First-principles data

- V_Si near the interface of SiO<sub>2</sub> on polar 4H-SiC surfaces (interface model 3), 5.8 Å into the 4H-SiC from interface 1, the Si face, (0001), of 4H-SiC against SiO2, at a site bonded to 4 C: DFT-HSE06 (remark: one site in one model; the defect moves or rebonds away from this site; this method missed its lab check; includes rebonding) vertical transition level for charge 0 to -1 above the VBM of 4H-SiC 3.08 eV, reorganization energy in the final charge state, q = 0 → -1 0.77 eV, vertical transition level for charge -1 to 0 above the VBM of 4H-SiC 1.10 eV, reorganization energy in the final charge state, q = -1 → 0 1.21 eV, ΔQ between the relaxed geometries of charge states 0 and -1 9.5 amu^½ Å